Computed values

[RPBE] Fe at the Σ5 (210)[001] symmetric tilt grain boundary in fcc Cu, one solute atom per 0.86 nm² (remark: the same calculation in r2SCAN missed its lab check): energy change on moving the solute from a substitutional site in bulk Cu to the most stable segregation site = 0.02 eV